First-principles data

| compound | symmetry | case | theory | result |
|---|---|---|---|---|
| Zr$_{2}$SeS$_{3}$ | Pmn2$_{1}$ | - | r2SCAN+rVV10 | Zr a-axis RMS displacement at 298 K 0.080 angstrom; u$_{rms}$(Zr) along b at 298 K 0.084 angstrom; rms displacement of Zr along c at 298 K 0.129 angstrom; Se a-axis RMS displacement at 298 K 0.088 angstrom; u$_{rms}$(Se) along b at 298 K 0.095 angstrom; rms displacement of Se along c at 298 K 0.093 angstrom |
| SnMgAg$_{2}$S$_{4}$ | I$\bar{4}$ | - | DFT (r2SCAN) | average linear thermal expansivity at T = 300 K 5.7 ppm/°C; average linear thermal expansion coefficient between 300 and 1000 K 6.5 ppm/°C; full-QHA average linear expansion coefficient α at 300 K 5.9 ppm/°C; average Gruneisen parameter at 300 K 0.60; thermal pressure slope α$_{V}$·K$_{T}$ at 300 K 0.95 MPa/K; relative volume increase due to zero-point motion 0.51 % of volume |
| double perovskite OsFeCa$_{2}$O$_{6}$ | P2$_{1}$/c | T/K = 600 | r2SCAN+U | a-axis lattice thermal conductivity 2.9 W/(m·K); κ$_{L}$,b 2.8 W/(m·K); lattice thermal conductivity along the c axis 3.1 W/(m·K) |
| Zr$_{4}$MgO$_{9}$ | C2/m | - | DFT (r2SCAN) | frequency of the strongest IR mode 347 cm^-1; maximum IR mode intensity 2126 km/mol; total infrared absorption intensity 14682 km/mol; highest infrared-active longitudinal optical mode frequency 792 cm^-1 |
| Ti$_{3}$O | P$\bar{3}$1c | T/K = 300 | DFT (r2SCAN) | phonon frequency below which 50% of the heat is carried 115 cm^-1; phonon frequency below which 90% of the heat is carried 217 cm^-1 |
| Ni$_{3}$Ca$_{4}$C$_{5}$ | C2/m | - | HSE06 + spin-orbit coupling | intrinsic Seebeck coefficient along the least conductive principal axis at 300 K -23 μV K⁻¹; intrinsic Seebeck coefficient along the least conductive principal axis at 600 K -46 μV K⁻¹; intrinsic Seebeck coefficient along the least conductive principal axis at 900 K -68 μV K⁻¹ |
| SrTlPS$_{4}$ | Pnma | - | r2SCAN+rVV10 | formation energy from the elements -1.10 eV per atom |
| In$_{2}$Mg$_{3}$Se$_{6}$ | R3 | - | r2SCAN + spin-orbit coupling | intrinsic conductivity normalised by the relaxation time τ at 900 K 0.00060 ×10¹⁸ per Ω m s |